DFT results

1. Nb<sub>2</sub>V<sub>3</sub>Si in No. 194: DFT-r2SCAN ΔH<sub>f</sub> -0.4 eV atom⁻¹
2. BaLaMgRuO<sub>6</sub> in No. 146: r2SCAN+rVV10 ΔH<sub>f</sub> -2.7 eV atom⁻¹
3. La<sub>3</sub>VO<sub>6</sub> in No. 36: r2SCAN+U ΔH<sub>f</sub> -3.5 eV atom⁻¹
4. AgMg<sub>2</sub>AlSe<sub>4</sub> in No. 121: r2SCAN+rVV10 ΔH<sub>f</sub> -1.1 eV atom⁻¹
5. Ag<sub>3</sub>AuS<sub>2</sub> in No. 166, no spin: r2SCAN+rVV10 ΔH<sub>f</sub> 0.0 eV atom⁻¹
6. FeIrO4 in Cmmm: r2SCAN+U ΔH<sub>f</sub> -1.3 eV atom⁻¹
7. Ca<sub>3</sub>Al<sub>2</sub>Ge<sub>3</sub>O<sub>12</sub> garnet: DFT-r2SCAN ΔH<sub>f</sub> -2.8 eV atom⁻¹
8. Li<sub>2</sub>MgSiS<sub>4</sub> in No. 31: DFT-HSE06 ΔH<sub>f</sub> -1.3 eV atom⁻¹
9. La<sub>2</sub>SnTe in No. 15: DFT-r2SCAN ΔH<sub>f</sub> -1.4 eV atom⁻¹
10. MnIr<sub>4</sub> in No. 87: DFT-r2SCAN ΔH<sub>f</sub> -0.2 eV atom⁻¹
11. Ho<sub>2</sub>GaSi in No. 11: DFT-r2SCAN ΔH<sub>f</sub> -0.9 eV atom⁻¹
12. Co<sub>3</sub>Al<sub>2</sub>B<sub>2</sub> in No. 65: DFT-r2SCAN ΔH<sub>f</sub> -0.3 eV atom⁻¹
13. CsCrF<sub>4</sub> in No. 189: r2SCAN+U ΔH<sub>f</sub> -3.1 eV atom⁻¹
14. ordered GeSe<sub>0.8</sub>S<sub>0.2</sub> in No. 12: r2SCAN+rVV10 ΔH<sub>f</sub> -0.2 eV atom⁻¹
15. Cu<sub>2</sub>MgSnTe<sub>4</sub> in No. 121: optB86b-vdW ΔH<sub>f</sub> -0.3 eV atom⁻¹
16. ZrTaN in P4/nmm: DFT-r2SCAN ΔH<sub>f</sub> -1.3 eV atom⁻¹
17. Hf<sub>3</sub>GaC<sub>2</sub> in No. 194: DFT-r2SCAN ΔH<sub>f</sub> -1.0 eV atom⁻¹
18. LiSi<sub>3</sub>P<sub>3</sub> in No. 55: DFT-r2SCAN ΔH<sub>f</sub> -0.3 eV atom⁻¹
19. Ba<sub>2</sub>CuO<sub>2</sub>Se in No. 123: DFT-r2SCAN ΔH<sub>f</sub> -2.0 eV atom⁻¹
20. Ga<sub>3</sub>BN<sub>4</sub> in No. 8: DFT-r2SCAN ΔH<sub>f</sub> -0.6 eV atom⁻¹
21. Er<sub>2</sub>Tc<sub>3</sub>Os in No. 194: DFT-r2SCAN ΔH<sub>f</sub> -0.3 eV atom⁻¹
22. Mn<sub>7</sub>C<sub>3</sub> in No. 62: DFT-r2SCAN ΔH<sub>f</sub> 0.0 eV atom⁻¹ [experimental value: formation enthalpy -26.5 kcal/mol, or -0.115 eV/atom (298 K)]
23. fingerite (Cu<sub>11</sub>V<sub>6</sub>O<sub>26</sub>): r2SCAN+U ΔH<sub>f</sub> -1.6 eV atom⁻¹
24. stannite-type CuZn<sub>2</sub>InS<sub>4</sub>: DFT-r2SCAN ΔH<sub>f</sub> -0.8 eV atom⁻¹